Computed values

AlPd2 (space group I4/mmm) by PET-OMAD-S (machine-learned potential) (remark: without LO-TO splitting) => highest optical phonon frequency at Γ 314 cm^-1
Cu2GaAlSe4 (space group I-4) by PET-OMAD-S (machine-learned potential) (remark: without LO-TO splitting) => highest optical phonon frequency at Γ 340 cm^-1
cubic Ba2HfZrO6 (barium hafnium zirconium oxide) (space group Fm-3m) by MACE-MPA-0+D3(BJ) (machine-learned potential) (remark: without LO-TO splitting) => highest optical phonon frequency at Γ 777 cm^-1
cubic AgAlGe (silver aluminum germanide) (space group F-43m) by DFT (PBEsol) (remark: without LO-TO splitting) => highest optical phonon frequency at Γ 225 cm^-1
Si4GeSn3 (space group P2) by HSE12s (remark: without LO-TO splitting) => highest optical phonon frequency at Γ 435 cm^-1
trigonal NbHfSi2C4 (space group P3m1), -1.5% biaxial strain in the (0001) plane by DFT (PBEsol) (remark: without LO-TO splitting) => highest optical phonon frequency at Γ 812 cm^-1
orthorhombic Co-Cu compound CoCu5 (space group Cmmm), on the lattice of PdCu5 by DFT (r2SCAN) (remark: without LO-TO splitting) => highest optical phonon frequency at Γ 235 cm^-1
MgTiIrZn (space group F-43m) by optB88-vdW (remark: without LO-TO splitting) => highest optical phonon frequency at Γ 302 cm^-1